Simulation summary

Si(001)-(2×1), bare except at the reaction site, reaction CH2* → CH* + H* (decomposition of an adsorbed fragment; the group's H moves to a surface Si atom that is two bonds from its site) bridging the two atoms of one dimer (Si and Si), 2.36 nm² slab cell / RPBE//r2SCAN+rVV10 (remark: r2SCAN+rVV10 missed its lab check on barriers) / activation barrier 2.24 eV / reverse barrier 1.57 eV
methylated amorphous SiO2 (a model of SiOCH), with 2.8 Si-CH3 and 1.4 OH per nm², reaction OH* + Hthd → thd* + H2O (Hthd = 2,2,6,6-tetramethyl-3,5-heptanedione (enol)), 1.45 nm² cell / HSE06-D3(BJ)//r2SCAN+rVV10 (remark: r2SCAN+rVV10 missed its lab check on barriers; a higher saddle may lie on the way; one patch of a glass that a learned potential made; the slab may have a lower form) / activation barrier (from the adsorbed state) 2.02 eV / transition-state energy (relative to the separated reactants) 0.86 eV